HSE run on CuInSi2O6 in No. 146, +0.5% biaxial strain parallel to (0001) finished: strain normal to the (0001) plane = -0.327 %
r2SCAN+rVV10 run on WOBr4 in I4, -2.25% biaxial strain in the (001) plane, other dimensions held finished: hole mass (harmonic mean over directions) = 0.724 m_e, energy relative to the unstrained cell = 3.479 meV/atom, mean in-plane stress, positive in tension = -0.952 GPa